First-principles data

wurtzite BeSe, electron trapped by its own lattice distortion
functional: DFT (r2SCAN)
remark: no self-trapped carrier was found
trapping energy: 0.00 eV